DFT results

formula & symmetry & case & method & result & expt. \\
\hline
monoclinic NaMnO2 (sodium manganese dioxide) & P2/c & (010) biaxial strain, ε = -2.4% & DFT (PBEsol) & a 2.765 Å; b lattice parameter 6.384 Å; unit-cell edge length c 5.406 Å; theoretical density 4.442 g/cc; average distance from each atom to its closest neighbor 2.007 Å; d_min(Na–first shell) 2.326 Å & unstrained NaMnO2 (β, Pmmn): density 4.2 g/cm³ \\
tetragonal Co2Sr2O5 & P4/mmm & - & rVV10 & magnetic moment 0.56 μB/atom & - \\